| crystal | symmetry | system | theory | remark | formation energy [eV] |
|---|---|---|---|---|---|
| Nb-Fe-Pd compound NbFe$_4$Pd | F$\bar{4}$3m | V$_{\mathrm{Fe}}$ (q = 0) defect, 24-atom supercell, elemental reference states | HSE06 | doubtful: it includes the strain energy of another functional's geometry | 0.85 |
| TaCu2Al | P4mm | neutral Al-on-Ta antisite, 32-atom cell, from the pure elements | LDA | doubtful: it includes the strain energy of another functional's geometry | 0.11 |